First-principles data

| Compound | Space group | Case | measured | Theory | Remark | Ionization energy [eV] |
|---|---|---|---|---|---|---|
| Hg2Zn3S4Se | R3m | (11-20) surface, 4.0 Å film | - | PBEsol | - | 5.8 |
| MgZnSe2 | - | film, in (11-20) orientation,, roughly 8 Å in thickness, outermost Se sites occupied by Te | - | HSE06@PBE | - | 6.5 |
| InAlN2 | R3m | (11-20) surface, film 8.3 angstroms in thickness | - | HSE06@PBE | - | 6.0 |
| Sn2Pt2S7Se | Cm | sheet, 1 layer | - | LDA | doubtful | 6.5 |
| rock-salt CaSe | Fm-3m | (001) surface, 5.9 Å film | - | PBE | - | 4.9 |
| CdHgZnS3 | Imm2 | (010) surface, film 5.9 angstroms in thickness | - | PBE0@PBE | - | 6.6 |
| Mg2CdZnO4 | Cm | (010) surface, 6.7 Å film | - | r2SCAN | - | 5.9 |
| NaYF4 (sodium yttrium tetrafluoride) | R-3m | (11-20) surface, film 5.7 angstroms in thickness | - | HSEsol | - | 9.3 |
| SnGe4STe4 | R3m | (11-20) surface, film 4.2 angstroms in thickness | - | r2SCAN | - | 4.7 |
| ferroelectric lithium metaniobate | R3c | (11-20) surface, film 5.1 angstroms in thickness | - | LDA | - | 6.9 |
| hexagonal-diamond germanium | P6_3/mmc | (0001) surface, H-capped slab of thickness 9.9 Å | - | PBEsol | - | 4.3 |
| BiInSe3 | R3m | ultrathin sheet, number of layers: 1 | - | HSE06@PBE | doubtful | 6.2 |
| galena (PbS) | Fm-3m | (001) surface, 11.8 Å film | PbS (Fm-3m): ionisation energy 5 eV (photoemission threshold) | PBEsol | - | 4.4 |
| SiC (carborundum) | P-6m2 | ultrathin sheet, 3-layer stack | SiC (cubic, F-43m): ionisation energy 7 eV (photoemission threshold) | r2SCAN | - | 5.3 |
| Hg2PBr | R3m | (11-20) surface, film 8.6 angstroms in thickness | - | PBEsol | - | 5.3 |
| CsKSe | F-43m | (110) surface, 11.3 Å film | - | WC | - | 3.1 |